DFT results

[PBEsol on HSE06 geometries] wurtzite AlN in P63mc, C on Al's site, charge -2, spin 1/2, about Cs symmetry, nucleus: Al with 4 N at 1.83 to 1.91 Å, 4.39 Å from the atom with the most spin (remark: this charge is never the stable one): ²⁷Al quadrupolar coupling constant = 3.36 MHz, ∫(ρ↑ − ρ↓) dV over the atom's Voronoi cell = 0.004 electrons
[PBEsol on HSE06 geometries] α-Al2O3 in #167, C_O–V_O complex, charge -1, spin 1/2, about C1 symmetry, nucleus: Al with 5 O at 1.89 to 2.08 Å and 1 C at 1.91 Å, 5.68 Å from the atom with the most spin: ²⁷Al quadrupolar coupling constant = -11.5 MHz, ∫(ρ↑ − ρ↓) dV over the atom's Voronoi cell = 0.037 electrons